r²SCAN+SOC gives TaCuGe (Pnma) a V/N of 14.6 Å³/atom. r²SCAN+SOC predicts that Sc3PdGa2 (P4/mmm) has a density of states N(E) averaged over approximately E_F ± 0.2 eV of 0.394 states/eV per atom. mBEEF gives the point defect Pb_{Sb} in SrZn3Sb3 (R-3) (1 in 12) (remark: doubtful: it includes the strain energy of another functional's geometry) a substitution energy of 0.78 eV. r²SCAN gives the point defect V_{Ba}⁰ (site 2 of 2) in Ba3HfTi2O9 (P-3m1) (30-atom cell) a net magnetic moment of the simulation cell (spin only) of 2 Bohr magnetons and a maximum local spin moment of 0.224 Bohr magnetons. LDA gives Heusler FeCo2Ge a density of states N(E) averaged over approximately E_F ± 0.4 eV of 1.235 states/eV per atom, a spin polarization around the Fermi energy of -65.86 % and a maximum local spin moment of 2.547 Bohr magnetons. HSE06 predicts that the (110) facet of BeSnSb2 (I-42d) (19.2 Å film) has an IP of 4.83 eV. PBEsol gives LiGaMn2O6 (R3) a second-order elastic constant C13 of 121.5 GPa, a second-order elastic constant C33 of 302.2 GPa, a second-order elastic constant C44 of 119.9 GPa, a maximum local spin moment of 2.534 Bohr magnetons and a ν_VRH of 0.257. HISS predicts that the (110) facet of Nb2W2Mo (Fmm2) (9.1 Å film) has a theoretical band gap E_g of 0.00 eV. HSEsol+SOC gives the (001) surface of PbAl2TiO6 (C2/c) (11.1 Å film) (remark: doubtful: it includes the strain energy of another functional's geometry) a surface energy σ of 1.03 J/m2. HSE06 predicts that the (110) facet of Ti2CrZn (P4/mmm) (10.8 Å film) (remark: doubtful: it includes the strain energy of another functional's geometry) has a surface energy σ of 2.39 J/m2. vdW-DF-cx gives the (001) surface of Ta2MoGe2Si4 (C2) (19.8 Å film) an E_vac − E_F of 4.10 eV. PET-MAD-S 1.6 (machine-learned potential) predicts that K3ScH4F2 (P-1) has a θ_D^el of 314.3 K.